With r²SCAN+SOC, we obtain for the Se_{B} defect in AlB2-type scandium diboride in P6/mmm (1 in 16) a density of states within about 0.4 eV of the Fermi level of 0.245 states/eV per atom. Calculations on In substituting for Mo in beta-MoB2 in R-3m (25% In) with r²SCAN+SOC yield a density of states within about 0.4 eV of the Fermi level of 0.266 states/eV per atom. Calculations on Ge substituting for Si (site 1 of 3) in Ca2Pt3ZnSi4 in C222 (1 in 12) with DFT-PBEsol yield a density of states within about 0.4 eV of the Fermi level of 0.389 states/eV per atom. Calculations on La3Ga in P63/mmc with HISS yield a density of states within about 0.4 eV of the Fermi level of 0.818 states/eV per atom. Calculations on the neutral V_{S} defect (site 2 of 2) in Pt3TeS2Se3 in Cm (27-atom cell) with HSE06+D3(BJ) yield a density of states within about 0.4 eV of the Fermi level of 0.205 states/eV per atom. With DFT (LDA), we obtain for the Ni_{Pt} defect (site 3 of 3) in Pt5Au in P4/mmm (5% Ni) (remark: doubtful) a density of states within about 0.4 eV of the Fermi level of 1.396 states/eV per atom. Calculations on the Pt_{Pd} defect in Sr2Pd in I4/mmm (1 in 9) with DFT-r2SCAN yield a density of states within about 0.4 eV of the Fermi level of 0.586 states/eV per atom. With DFT-r2SCAN, we obtain for a neutral As vacancy in HfNi7As2 in I4/mmm (50-atom cell) a density of states within about 0.4 eV of the Fermi level of 0.447 states/eV per atom. Calculations on Ni4AuZn3 in Pmma with OFR2 yield a density of states within about 0.4 eV of the Fermi level of 0.621 states/eV per atom. With MGGAC, we obtain for Sc8As3SeS4 in R-3m a density of states within about 0.4 eV of the Fermi level of 0.402 states/eV per atom. With AM05, we obtain for TiPtIn in P-62m a density of states within about 0.4 eV of the Fermi level of 0.715 states/eV per atom, a spin polarisation near the Fermi level of 5.67 % and a largest spin moment on one atom of 0.190 μB. Calculations on the neutral V_{N} defect (site 6 of 8) in Ti3Mo4RuN8 in Cm (32-atom cell) with DFT-r2SCAN yield a density of states within about 0.4 eV of the Fermi level of 0.333 states/eV per atom. Calculations on the neutral V_{Si} defect (site 1 of 6) in Si6C5Ge in Pm (24-atom cell) with WC (remark: doubtful: the average over energy may be far from the value at the Fermi level itself, and can even change the other way) yield a density of states within about 0.4 eV of the Fermi level of 0.075 states/eV per atom. Calculations on the neutral V_{Hf} defect (site 3 of 3) in Hf3Zr2CN4 in R3m (30-atom cell) with SOGGA yield a density of states within about 0.4 eV of the Fermi level of 0.220 states/eV per atom. Calculations on U2Pt2In in P4/mbm with DFT-HSE06 (remark: not the ground state) yield a density of states within about 0.4 eV of the Fermi level of 0.551 states/eV per atom, a spin polarisation near the Fermi level of 3.34 % and a largest spin moment on one atom of 1.968 μB. With DFT-r2SCAN, we obtain for the neutral V_{Ta} defect (next to 8 Ta) in ordered Ta0.75Nb0.25 in P4/mmm (32-atom cell) a density of states within about 0.4 eV of the Fermi level of 1.198 states/eV per atom.